Nb1 S2 (space group P6₃/mmc, #194), 2D sheet, 1-layer by GGA-PBEsol => E_vac − EF 6.1 eV
Ge3 N4 (space group I4̄3d, #220), oxygen at the nitrogen position (O_N), 1 out of 16 by GGA-PBEsol => computed largest Eg near the Fermi energy 1.311 eV, computed E_LUMO − E_HOMO 0.000 eV